Within r2SCAN, Ga₅InN₅As (space group Cm, #8) is found to have a lattice constant a of 12.56 Å, a lattice constant b of 3.359 Å and a lattice constant c of 8.079 Å.